Computed values

CaMgGe [P6̄2m, no. 189], uniaxial strain ε = +0.8% along [0001] / DFT-HSE06 / strong-absorption onset (α = 10 μm⁻¹) 1.777 eV / 589 nm reflectivity 59.02 % / 589 nm refractive index 6.034 / Im(ñ) at 589 nm 3.069 / 193 nm refractive index 0.997 / Im(ñ) at 193 nm 1.950